{"compound": "wurtzite-type AlN with zinc substituted on 8.33% and germanium on 8.33% of the cation sites", "system": "single-domain, fully relaxed Al40Zn4Ge4N48 supercell, one special quasi-random structure", "method": "HSE06 hybrid DFT", "remark": "the same calculation in r2SCAN+rVV10 missed its lab check", "d33 piezoelectric coefficient [pm/V]": 4.9, "d31 piezoelectric coefficient [pm/V]": -2.1, "d15 piezoelectric coefficient [pm/V]": -2.9, "d33,f (clamped film, along c) [pm/V]": 3.72}
{"compound": "amorphous Ta2O5 surface bearing 4.7 OH groups per nm²", "system": "tetrakis(dimethylamido)hafnium adsorbed on a full inhibitor layer of aniline (bound by aniline + OH* → C6H6N* + H2O; 3.9 per nm²), less one molecule per cell,, supercell area 1.27 nm², p_gas = 10 Pa", "method": "transition-state theory on r²SCAN+rVV10", "remark": "not checked against measurements; one patch of a glass that a learned potential made; the slab has a lower form; with estimated vibrations", "log10 of the fractional coverage of physisorbed or chemisorbed intact molecules in equilibrium with the gas at 250 °C, not counting reactions": -8.5}
{"compound": "ScGe2", "space_group": "Cmcm", "system": "(011) top surface, current in that plane and perpendicular to [100], single crystal with fully diffuse surfaces", "method": "r²SCAN + a Boltzmann size-effect model", "remark": "not checked against measurements; its bulk resistivity comes from a calculation that missed its lab check", "square-wire resistivity at 295 K and 5 nm linewidth [micro-ohm cm]": 73.5, "square-wire resistivity at 295 K and 10 nm linewidth [micro-ohm cm]": 50.9, "square-wire resistivity at 295 K and 20 nm linewidth [micro-ohm cm]": 39.9}
{"compound": "Co(0001) with adsorbed SiCl(CH3)3", "method": "detailed balance with unit sticking on optB88-vdW//rev-vdW-DF2", "remark": "the same calculation in rev-vdW-DF2 missed its lab check on binding energies", "log10 of the thermal desorption rate constant k_des in s⁻¹ at 200 °C": 9.5, "log10 of the thermal desorption rate constant k_des in s⁻¹ at 300 °C": 10.6, "log10 of the thermal desorption rate constant k_des in s⁻¹ at 400 °C": 11.3}
{"compound": "amorphous Ga-Zn oxide (Ga:Zn = 1:2)", "system": "Zn atom (bonded to 6 O; to 4 O without the defect; 2.65 Å from the defect) at interstitial H (charge -1; as a hydroxyl; nearest metals Ga at 2.3 Å, Zn at 2.3 Å, Zn at 2.4 Å, Zn at 2.6 Å and Zn at 2.7 Å)", "method": "r2SCAN meta-GGA", "remark": "such values missed their lab check; a learned potential made the glass; metals trap two of the electrons, and in HSE06 such forms are almost never as stable as charge +1; includes a lasting rearrangement of the glass", "⁶⁷Zn quadrupolar coupling constant C_Q [MHz]": -9.7, "quadrupole asymmetry parameter η": 0.26}
{"compound": "reaction Ru(chd)(CO)3* → Ru(CO)3* + chd* on Ru(0001) precovered with 1.3 chd per nm²", "system": "1.59 nm² cell, chd: 1,3-cyclohexadiene", "method": "rev-vdW-DF2", "remark": "this method missed its lab check on clean surfaces' barriers; the search may have missed a lower arrangement of the layer; the clean surface's value is doubtful", "change in transition-state energy from the clean surface, with both energies relative to the gas [eV]": -0.22}
{"compound": "TaB2 (tantalum diboride)", "space_group": "P6/mmm, no. 191", "method": "r2SCAN meta-GGA", "lattice parameter a [Å]": 3.094, "unit-cell parameter c [Å]": 3.309, "experiment": "a = 3.078, c = 3.265 Å (AlB2 type)"}
{"compound": "O vacancy close to the Si(001)/HfSiO4 interface", "system": "lower Si(001)/a-HfSiO4 interface (interface 2), 5.7 Å into the a-HfSiO4, site bonded to 2 Si", "method": "TASK", "remark": "one site in one model; one charge is only metastable; not converged with the cell's size; a lower structure may be missing; the same calculation in HSE06 missed its lab check", "trap energy ET − EV for the +2/0 transition, referenced to the Si valence band [eV]": -0.35}